## 4H-CSi, complex of a B substitutional on C and a Cl substitutional on C, 4H polytype, charge -1, spin 1/2, on the hexagonal site of C and the quasi-cubic site of C, about C1 symmetry, nucleus: Cl with 3 Si at 2.20 to 2.45 Å, part of the defect, 2.45 Å from the atom with the most spin
DD-PBE0 on HSE06 geometries results
remark: the isotropic part lacks core polarization
Fermi contact term for ³⁵Cl: 41.3 MHz
anisotropic HFCC b for ³⁵Cl (A∥ = a_iso + 2b): 2.48 MHz

## alpha-Al₂O₃ in R3̄c, no. 167, complex of a Cl substitutional on O and a Zr substitutional on Al, charge 0, spin 1, about C1 symmetry, nucleus: Cl with 3 Al at 2.11 to 2.26 Å and 1 Zr at 2.35 Å, part of the defect, 2.35 Å from the atom with the most spin
r2SCAN on HSE06 geometries results
remark: the ground state is unsure; the isotropic part lacks core polarization; in a test radical the isotropic part was over 25% off the all-electron value
Fermi contact term for ³⁵Cl: -4.30 MHz
anisotropic HFCC b for ³⁵Cl (A∥ = a_iso + 2b): 1.37 MHz